a (11-23) grain boundary in Ru
functional: DFT-r2SCAN
boundary energy: 1.87 J/m²
excess volume: 0.291 Å
specific resistance: 0.6541 fΩ m²